Simulation summary

We ran RPBE//r2SCAN+rVV10 on the etch step F2(g) → F (on a further Si and a further Si) + F (on its neighbour Si), with the surface's Si-Si parted (the first reaction of F2 near the Si-Si dimer bond of (*Si)2(*SiF)SiF) on Si(100)-(2×1) surface with every surface dimer terminated by one F per atom (1.18 nm² supercell) (remark: not checked against measurements) and found that its adsorption energy E_ads prior to reaction, with negative values for exothermic adsorption is 0.27 eV and its reaction energy relative to the separated reactants is -5.65 eV.
When the etch step (*O)2(*S)SiF + H(g) → (*O)(*S)SiF• + *OH (H• breaking the Si-O back bond, from the O side; S in place of one of the site's O neighbours) on hydroxylated α-cristobalite SiO2(101) with 4.9 single silanols per nm² (1.63 nm² supercell) is calculated with rev-vdW-DF2//r2SCAN+rVV10 (remark: not checked against measurements), the adsorption energy E_ads prior to reaction, with negative values for exothermic adsorption is -0.08 eV, the reaction energy relative to the separated reactants is 0.52 eV and the reaction energy from the separated reactants to the product, at the best site found is 0.34 eV.